First-principles data

monoclinic NbSe3(001) deposited on tetragonal ZnSnAs2(110) by r2SCAN+rVV10 -> smallest cross-interface atomic separation 2.46 Å, interface dipole barrier 0.54 eV
P63/mmc CuS(0001) on P21/c BaO2H2(001) by r2SCAN+rVV10 -> smallest cross-interface atomic separation 1.94 Å, interface dipole barrier 1.06 eV
tetragonal CaMnFeP2 (I-4m2) by r2SCAN+SOC -> orbital magnetic moment of manganese with spins along c 0.010 μ_B, orbital magnetic moment of iron with spins along c 0.055 μ_B, orbital moment of Mn for a-axis magnetisation 0.013 μ_B, orbital moment of Fe for a-axis magnetisation 0.062 μ_B
monoclinic LaTiOSe2 (C2/m) by r²SCAN -> calculated Eg 0.28 eV